Computed values

## amorphous SiO2 with 4.1 OH per nm², reaction [C7H17NO2Si]H* + HfCl4 → [C7H17NO2Si]HfCl3* + HCl at a full inhibitor layer of (3-aminopropyl)triethoxysilane (bound by APTES + H* → SiC7H18NO2* + C2H6O; 1.4 per nm²), 1.45 nm² cell, gas at 10 Pa
transition-state theory on ωB97M-V//r2SCAN+rVV10 results
remark: not checked against measurements; from a constrained structure, not a true saddle; one patch of a glass that a learned potential made; the products lie above the transition state; the slab has a lower form; with estimated vibrations
log10 of the net rate per site in s⁻¹ at 150 °C, for this reaction in the absence of competing ones: -5.5
log10 of the net rate per site in s⁻¹ at 250 °C, for this reaction in the absence of competing ones: -4.6
log10 of the net rate per site in s⁻¹ at 350 °C, for this reaction in the absence of competing ones: -4.0

## a-HfO₂ with an OH site density of 6.7 sites/nm², reaction Hf(NEtMe)4 → HfC12H32N4(H)* (in which the surface's O-H bond parts, with what it took from the surface in brackets; Hf(NEtMe)4 = tetrakis(ethylmethylamido)hafnium) at a full inhibitor layer of bis(dimethylamino)dimethylsilane (bound by SiMe2(NMe2)2 + H* → SiC4H12N* + C2H7N; 1.7 per nm²), 1.19 nm² slab cell, gas phase at 10 Pa
transition-state theory on HSE06-D3(BJ)//r2SCAN+rVV10 results
remark: not checked against measurements; a product has no bond to the surface, and might desorb; one patch of a glass that a learned potential made; the product can fall back, so it assumes a further step that takes 1 s; with estimated vibrations
log10 of the net rate per site in s⁻¹ at 150 °C, for this reaction in the absence of competing ones: -11.4
log10 of the net rate per site in s⁻¹ at 250 °C, for this reaction in the absence of competing ones: -13.1
log10 of the net rate per site in s⁻¹ at 350 °C, for this reaction in the absence of competing ones: -14.3

## amorphous Si₃N₄ with 4.3×10¹⁴ cm⁻² NH₂ and 4.3×10¹⁴ cm⁻² NH, reaction N-H* + Hf(MeCp)2Me(OMe) → N-Hf(MeCp)2(OMe)* + CH4 (Hf(MeCp)2Me(OMe) = methoxo(methyl)bis(methylcyclopentadienyl)hafnium) at a full inhibitor layer of butanal (bound by butanal → C4H8O*; 0.9 per nm²), 1.16 nm² slab cell, gas phase at 10 Pa
transition-state theory on optB88-vdW//r2SCAN+rVV10 results
remark: not checked against measurements; its edge-sharing tetrahedra may be unusually reactive; one patch of a glass that a learned potential made; the slab has a lower form; with estimated vibrations
log10 of the net rate per site in s⁻¹ at 150 °C, for this reaction in the absence of competing ones: -1.4
log10 of the net rate per site in s⁻¹ at 250 °C, for this reaction in the absence of competing ones: -1.3
log10 of the net rate per site in s⁻¹ at 350 °C, for this reaction in the absence of competing ones: -1.7

## pristine Ru(0001), reaction Hf(NMe2)4 → C8H23HfN4* + H* (by C-H scission; Hf(NMe2)4 = tetrakis(dimethylamido)hafnium) at a full inhibitor layer of butanoic acid (bound by nPrCOOH → C4H7O2* + ½ H2; 6.3 per nm²), less one molecule per cell,, 1.57 nm² slab cell, gas phase at 10 Pa
transition-state theory on r2SCAN+rVV10 results
remark: not checked against measurements; a product has no bond to the surface, and might desorb; assumes that the H is carried off; with estimated vibrations
log10 of the net rate per site in s⁻¹ at 150 °C, for this reaction in the absence of competing ones: -25.1
log10 of the net rate per site in s⁻¹ at 250 °C, for this reaction in the absence of competing ones: -21.6
log10 of the net rate per site in s⁻¹ at 350 °C, for this reaction in the absence of competing ones: -19.2